DFT results

compound & symmetry & system & method & remark & quadrupole coupling eQVzz/h of ⁴⁵Sc [MHz] \\
\hline
wurtzite AlN & P6$_3$mc & Be$_\text{Al}$-Sc$_\text{Al}$ associate, charge +1, spin 1, about C1 symmetry, nucleus: Sc with 4 N at 2.02 to 2.14 Å, part of the defect, 3.77 Å from the atom with the most spin & DD-PBE0 on HSE06 geometries & not checked against measurements & -19.1 \\